Computed values

When BaAl$_2$S$_2$Se$_2$ in Cccm, no. 66 is calculated with PBEsol+D3(BJ), the cell volume per atom is 25.6 A^3/atom.
We ran EV93 on RbClF in I4/mmm, no. 139 and found that its average high-frequency dielectric constant is 2.544, its static refractive index n(0) averaged over directions is 1.595 and its refractive index difference n$_e$ − n$_o$ is 0.451.
We ran MACE-MPA-0 (machine-learned potential) on CsPtO$_6$I in P312, no. 149 (remark: without LO-TO splitting) and found that its highest Γ-point phonon frequency is 591 1/cm.
When Sr$_2$Ru$_4$Si$_2$AsP in Amm2, no. 38 is calculated with r2SCAN+D3(BJ), the cell volume per atom is 17.9 A^3/atom.
We ran HSE06 hybrid DFT on LaAgO$_3$ in R-3c, no. 167 (keeping the LaCuO$_3$ lattice) and found that its wavenumber of the lowest-lying optical phonon at the Brillouin zone centre (negative if imaginary) is -243.9 1/cm.
When Sc$_6$InN$_7$ in I4/mmm, no. 139 is calculated with r2SCAN meta-GGA, the directionally averaged hole effective mass (harmonic mean) is 0.387 m₀.
We ran SevenNet-l3i5 (machine-learned potential) on Ru6Zn4SiGe in C2/m and found that its polycrystalline shear modulus in the Voigt-Reuss-Hill approximation is 50.41 GPa, its Young's modulus (Voigt–Reuss–Hill average) is 139.1 GPa, its maximum zone-centre vibrational frequency of the computational cell is 282.5 1/cm, its ΔH$_{mix}$ relative to Ru$_3$Zn$_2$Si (Cmmm) and Ru$_3$Zn$_2$Ge (Cmmm) is 0.929 meV atom⁻¹, its ν (Hill average) is 0.380 and its longitudinal sound speed in the polycrystalline material is 5.191 km/s.
We ran r2SCANh on TeP2O6F2 in P-3 (-0.5% biaxial strain in the (0001) plane) and found that its computed band gap is 5.08 eV.